DFT results

LaCoBN(1 0 0) (P4/nmm), 9.2 Å thick film by TASK => N(E) within ~0.2 eV of EF 0.240 states/eV per atom
MoMn2B4(1 0 0) (Immm), 4.5 Å thick film by r2SCAN meta-GGA => N(E) within ~0.2 eV of EF 0.398 states/eV per atom, DOS spin polarization near EF 15.81 %, maximum spin magnetic moment on a single atom 3.062 μB
FeB-type titanium monosilicide(1 1 0), 6.3 Å thick film by vdW-DF-cx => N(E) within ~0.2 eV of EF 0.784 states/eV per atom
MgZrRhZn (F-43m), (110) surface, 4.5 Å film by DFT (PBEsol) => N(E) within ~0.2 eV of EF 1.109 states/eV per atom
Mg3La3AuIn2(10-10) (P-62m), 6.6 Å thick film by BLYP (remark: doubtful) => N(E) within ~0.2 eV of EF 1.266 states/eV per atom
NbZnGa (P4/nmm) by DFT (PBEsol) => N(E) within ~0.2 eV of EF 0.230 states/eV per atom, shear modulus (VRH average) 75.55 GPa, polycrystalline Young's modulus (Hill) 194.1 GPa, stiffness matrix element C11 228.3 GPa, stiffness matrix element C12 147.1 GPa, stiffness matrix element C13 79.93 GPa
YHfCu4 (P4/mmm) by AM05 => N(E) within ~0.2 eV of EF 0.434 states/eV per atom
Y3ZnGa2, (110) slab, thickness of about 10 Å, with substitution of the outermost Ga by Al by r2SCAN meta-GGA => N(E) within ~0.2 eV of EF 0.662 states/eV per atom
ZrTiNbN3(0 1 0) (C2/c), 9.3 Å thick film by DFT (PBEsol) => N(E) within ~0.2 eV of EF 0.451 states/eV per atom
RbTmO2 (R-3m) by HSE06 hybrid DFT (remark: doubtful: the run may have ended in a false, metastable or unconverged electronic or spin state) => N(E) within ~0.2 eV of EF 0.785 states/eV per atom, DOS spin polarization near EF -100 %
Ni2AgIn2(11-20) (P3m1), 6.4 Å thick film by DFT-LDA => N(E) within ~0.2 eV of EF 0.607 states/eV per atom
VMo2(0 0 1) (P2_1/m), 14.9 Å thick film by rMS-RPBEl => N(E) within ~0.2 eV of EF 0.670 states/eV per atom
Mg4LaIr2(0 0 1) (P4_2/mnm), 10.0 Å thick film by r2SCAN meta-GGA => N(E) within ~0.2 eV of EF 0.437 states/eV per atom
Ta4WRu (P4/mmm) by r2SCAN meta-GGA => N(E) within ~0.2 eV of EF 0.482 states/eV per atom
SnSeTe(1 1 0) (C2/m), 15.1 Å thick film by r2SCAN meta-GGA => N(E) within ~0.2 eV of EF 0.319 states/eV per atom
CaScSe2(10-10) (R-3m), 6.8 Å thick film by r²SCAN+SOC => N(E) within ~0.2 eV of EF 0.668 states/eV per atom
Ta4Mo, (001) slab, roughly 8 Å in thickness, a {100} face of the cubic parent, outermost tantalum substituted with zirconium by DFT (PBEsol) (remark: doubtful) => N(E) within ~0.2 eV of EF 0.990 states/eV per atom
LaZnSi(1 0 0) (I-4m2), 8.5 Å thick film by DFT (PBEsol) => N(E) within ~0.2 eV of EF 0.742 states/eV per atom
WAs2 (Cmc21), (010) surface, 5.9 Å film by HSE06 hybrid DFT => N(E) within ~0.2 eV of EF 0.459 states/eV per atom
Ag6ZnGa5 (C2/m), (010) surface, 4.4 Å film by DFT-LDA (remark: doubtful) => N(E) within ~0.2 eV of EF 0.615 states/eV per atom
Sc4Pt2AgZn (R-3m) by r2SCAN meta-GGA => N(E) within ~0.2 eV of EF 0.571 states/eV per atom
Ti2AlC (R3m), (11-20) surface, 9.1 Å film by DFT-LDA => N(E) within ~0.2 eV of EF 0.765 states/eV per atom
AuAg3In(11-20) (R3m), 8.9 Å thick film by DFT (PBEsol) => N(E) within ~0.2 eV of EF 0.381 states/eV per atom
BaPt2CuGa4 (R-3m) by r²SCAN-L => N(E) within ~0.2 eV of EF 0.418 states/eV per atom
Pt6Cu5Sb(0 0 1) (Immm), 17.8 Å thick film by r²SCAN+SOC => N(E) within ~0.2 eV of EF 0.438 states/eV per atom
rutile VO2 (P42/mnm), (100) surface, 11.3 Å film by r²SCAN+rVV10 => N(E) within ~0.2 eV of EF 0.337 states/eV per atom, DOS spin polarization near EF 100 %, maximum spin magnetic moment on a single atom 1.384 μB
Ca2ZnGa6 (C2/m), (110) surface, 10.1 Å film by r2SCAN meta-GGA => N(E) within ~0.2 eV of EF 0.340 states/eV per atom
BaMgAg2In (I-4m2) by HISS => N(E) within ~0.2 eV of EF 0.447 states/eV per atom
SrZrPt2, (110) slab, slab thickness of about 10 Å, indexed in the ordered cell, Sr atoms nearest the surface replaced with Ba by DFT (PBEsol) => N(E) within ~0.2 eV of EF 0.573 states/eV per atom
BaSr, (10-10) film, about 11 Å thick, with Eu for the outermost Ba by HSEsol => N(E) within ~0.2 eV of EF 1.041 states/eV per atom, DOS spin polarization near EF 6.70 %, maximum spin magnetic moment on a single atom 7.269 μB
Ni4Cu (I4/m) by DFT (PBEsol) => N(E) within ~0.2 eV of EF 1.419 states/eV per atom, DOS spin polarization near EF -72.60 %, maximum spin magnetic moment on a single atom 0.548 μB
Zr3PtPd2Al3 (P-62m), (10-10) surface, 11.9 Å film by DFT (PBEsol) => N(E) within ~0.2 eV of EF 0.691 states/eV per atom